First-principles data

IrLa2Te (R-3m) by BEEF-vdW => lowest optical phonon at the zone centre (negative if imaginary) 73.70 cm⁻¹
Ag2HfLiNaS4 (P-42m) by HSE06 (remark: doubtful: it includes the strain energy of another functional's geometry) => energy of mixing from NaAg3HfS4 and NaLi3HfS4 in the P-43m structure -8.000 meV/atom
MoTa4 (I4/m) by HSEsol => density of states within about 0.2 eV of the Fermi level 0.801 states/eV per atom
TeTi (Pnma), at the lattice parameters of ZrTe by HISS => density of states within about 0.4 eV of the Fermi level 0.203 states/eV per atom
MgPt4Y (F-43m) by r²SCAN => volume 17.9 Å³ per atom
IrRuSc3Tl (I4/mmm) by r²SCAN => density of states within about 0.4 eV of the Fermi level 0.329 states/eV per atom, highest zone-centre vibration of the computed cell 329.3 cm⁻¹, energy of mixing from Sc3Ru2Tl and Sc3Ir2Tl in the P4/mmm structure -25.11 meV/atom
Ge2S2TeZn (P3m1), at the lattice parameters of Ge2SnS2Te by HSEsol+SOC => calculated smallest direct gap 0.637 eV
O4PbZr (I-4m2) by SevenNet-l3i5 (machine-learned potential) => elastic constant C44 14.57 GPa, Poisson's ratio (Hill average) 0.411
As4Ga3In2Sb (R3m) by LDA => volume 25.5 Å³ per atom
CdS5Sn4 (R-3m) by MACE-MPA-0 (machine-learned potential) => volume 24.2 Å³ per atom
MgNbRh2 (P4/mmm) by PBEsol => formation energy -0.47 eV per atom
C2N2Nb3Zr (P4/mmm), at the lattice parameters of TiNb3C2N2 by r²SCAN-L => density of states within about 0.2 eV of the Fermi level 0.369 states/eV per atom